Computed values

Within GGA-PBEsol, GB diffusion of Mg in fcc Cu, Σ9 (221)[1-10] symmetric tilt boundary (remark: the same calculation in r2SCAN missed its lab check) is found to have a segregation energy relative to the most stable site in bulk Cu (negative = favourable) of -0.36 eV.